{"compound": "stannite Cu2ZnSiTe4", "space_group": "I-42m", "system": "temperature: 300, mass of: Si, mass: 69.7", "method": "Boltzmann equation in r²SCAN, with Si's mass set to 69.7", "average lattice thermal conductivity at 300 K (BTE, r2SCAN) with the atomic mass of one element changed [W m-1 K-1]": 9.02, "largest principal value of the r2SCAN BTE lattice thermal conductivity tensor at 300 K with the mass of one element artificially altered [W m-1 K-1]": 9.57, "minimum over directions of the lattice thermal conductivity κl at 300 K from r2SCAN Boltzmann transport with mass substitution on one element [W m-1 K-1]": 7.93, "lattice thermal conductivity anisotropy κ_max/κ_min at 300 K with one element's mass changed (BTE, r2SCAN)": 1.21, "isotopically pure average lattice thermal conductivity at 300 K (r2SCAN, BTE, one element's mass changed) [W m-1 K-1]": 9.21, "mean fractional linewidth ⟨Γ/ω⟩ at T = 300 K from the phonon BTE (r2SCAN, one element assigned a different mass) [%]": 1.10}